Calculated properties

| crystal | space group | system | theory | remark | result |
|---|---|---|---|---|---|
| Ti(CH3CH(CH3)O) adsorbed on N/Ti-terminated TiN(100) | - | - | optB88-vdW//rev-vdW-DF2 | the same calculation in rev-vdW-DF2 missed its lab check | energy of formation from Ti(s), CH4(g), H2O(g) and H2(g) 1.52 eV |
| vinyltrimethylsilane adsorbed on α-cristobalite SiO2(101) with 4.9 single silanols per nm² | - | coverage 0.61 per nm², intact | RPBE-D3//r²SCAN+rVV10 | the same calculation in r2SCAN+rVV10 missed its lab check | adsorption energy E_ads (negative = exothermic) -0.61 eV |
| AlP | #216 | 90° Shockley partial dislocation, Burgers vector 1/6⟨112⟩, line along ⟨110⟩, glide plane (111), core structure: glide set, with the single-period reconstruction, dipole array with cores 19 Å apart | r2SCAN | not checked against measurements | (ΔV/V_bulk)_min of the atomic Voronoi cells at the P core -6.5 %; most positive relative deviation of an atom's Voronoi cell volume from its bulk value at the P core 5.1 % |
| amorphous In-Ga-O with In:Ga = 3:1 | - | O atom (bonded to 2 In and 1 Ga; 3.93 Å from the defect) at interstitial H (charge -1; as H on metal; nearest metals In at 1.8 Å, In at 2.1 Å, In at 3.1 Å, In at 3.5 Å and In at 3.7 Å) | r2SCAN | such values missed their lab check; a learned potential made the glass; usually not the lowest form at this charge | C_Q(¹⁷O) 4.81 MHz; EFG asymmetry parameter η 0.83 |
| thermal ALD of Ru on Ru(0001) from Ru(C6H6)(chd), then HCOOH | - | doses: 10 Pa for 2 s then 100 Pa for 10 s, with 5 s purges, chd: 1,3-cyclohexadiene | a mean-field microkinetic model on rev-vdW-DF2 (worse than guessing on published processes) | this model missed its lab check; the model has no sink for the precursor's carbon, so any that stays limits growth; unlimited, CVD-like growth from an endless supply of gas, with solid C favoured | net GPC (Ru, 100 °C) 3.2 atoms/nm² |
| CH2 adsorbed on a free monolayer of MoS2 | - | coverage 0.72 per nm², intact | RPBE-D3//r²SCAN+rVV10 | not checked against measurements | adsorption energy E_ads (negative = exothermic) -1.92 eV |
| pristine Mo(110) against a methylated amorphous SiO2 model of SiOCH bearing 2.8 Si-CH3 and 1.4 OH groups per nm² | - | initial uptake of bis(ethylcyclopentadienyl)ruthenium after the inhibitor 3-hexyne (100 Pa; a layer with a one-molecule gap in each cell wherever it stays), precursor at 10 Pa | transition-state theory on rev-vdW-DF2//r²SCAN+rVV10 (no better than guessing on published processes) | this method missed its lab check on sticking probabilities; first steps on ideal surfaces, not a film's selectivity; one patch of a glass that a learned potential made; the slab may have a lower form; this approach missed its lab check on selectivity; uptake on Mo(110) is rough; uptake on SiOCH may be too high | log10 of the ratio of the uptake rate on Mo(110) to that on SiOCH at 250 °C 13.4; log10 of the ratio of the uptake rate on Mo(110) to that on SiOCH at 350 °C 10.5 |
| SiH-covered Ru/Si-terminated RuSi(110) in the CsCl structure | - | 0.97 nm² cell | optB88-vdW//rev-vdW-DF2 | not checked against measurements | average formation energy per adsorbate with respect to SiH4 and H2 gases, 1.0 adsorbates/nm² -0.33 eV; average formation energy per adsorbate with respect to SiH4 and H2 gases, 4.1 adsorbates/nm² -0.51 eV; average formation energy per adsorbate with respect to SiH4 and H2 gases, 8.2 adsorbates/nm² -0.51 eV |
| polar Pca2₁ phase of ZrO2 with 3.12 cat.% La and 3.12 cat.% Nb | - | stress-free, one quasi-random Zr30LaNbO64 cell, single domain, axis 1 the long one and 3 along the polarization as counted from fluorite | HSE06 | not checked against measurements | C44 86 GPa; C55 76 GPa; C66 115 GPa |
| I elimination from cyclo[C(CH3)(SiI2)CHCHCHCH]* to give cyclo[C(CH3)(SiI)CHCHCHCH]* + I* on the Si-terminated (011) face of PtSi (b < a < c) | - | - | rev-vdW-DF2 | not checked against measurements | reaction energy with each species adsorbed separately -0.16 eV |
| defect complex of an oxygen vacancy and an added fluorine atom near the a-SiO2/a-InGaZnO4 heterointerface | - | 0.3 Å into the amorphous SiO2 from interface 1 | HSE06 | one site in one model | net spin magnetic moment in charge state +1 0.00 μ_B; nearest-neighbor distance of the F atom, to Si, charge state +1 1.652 Å; Q(F) from IAO analysis, charge state +1 -0.54 e |
| product complex of the gas-phase protolysis Cu(dmap)2 + HCl → Cu(dmap)Cl + Hdmap | - | doublet; Hdmap: 1-dimethylamino-2-propanol, dmap: 1-dimethylamino-2-propoxide | r²SCAN-D4//ωB97X-D3(BJ) | not checked against measurements | H − H(separated reactants) at 298 K -113.2 kJ/mol |
| e + Cr(OH)2 → OH + Cr(OH)+ + 2e (dissociative ionization, gas phase) | - | - | PBE0-D3(BJ)//ωB97X-D3(BJ) | not checked against measurements | reaction threshold energy from thermochemistry at 0 K 11.64 eV |
| InGaZnO4 | #10 | Hf replacing In paired with a vacancy on the Zn sublattice, Ga and Zn ordered in rows, charge 0, spin 1/2, on the In site with 6 O at a mean 2.19 Å, about C1 symmetry, nucleus: Ga with 4 O at 1.84 to 1.88 Å, 2.42 Å from the atom with the most spin | DD-PBE0 on HSE06 geometries | this charge is never the stable one | spin-up minus spin-down electron count in the atom's Voronoi cell -0.005 electrons |
| the aqueous cleavage of the Si-Si bond of Si(SiH3)(CH3)(OH)-SiH3 (a cluster model of silicon with carbon) by OH⁻ | - | 3 further explicit waters, etchant at 1 mol/L, associative path | ωB97M-V/SMD//B3LYP-D4 | this method missed its lab check | electronic energy of the pre-reaction complex with respect to the separated reactants -72.3 kJ/mol; electronic energy of the first transition state (Si–O bond formation with hydrogen transfer) with respect to the isolated reactants -15.8 kJ/mol; electronic energy of formation of the first intermediate (adduct) from the isolated reactants -42.7 kJ/mol; ΔEel(TS2, Si–Si cleavage) vs. separated reactants -16.4 kJ/mol; electronic energy of the post-cleavage intermediate Int2 (new ligand on the central atom) relative to the separated-reactant asymptote -79.4 kJ/mol; E_elec(TS3, H transfer) − ΣE_elec(isolated reactants) -61.0 kJ/mol |
| amorphous HfO2 with 6.7×10¹⁴ OH/cm² | - | tetrakis(tert-butoxo)hafnium adsorbed on a full inhibitor layer of (dimethylamino)trimethylsilane (bound by SiMe3(NMe2) + H* → SiC3H9* + C2H7N; 2.5 per nm²), less one molecule per cell,, 1.19 nm² cell | r²SCAN+rVV10 | not checked against measurements; crowded by its periodic images; one patch of a glass that a learned potential made | adsorption energy for molecular (undissociated) adsorption, negative if favourable -1.26 eV |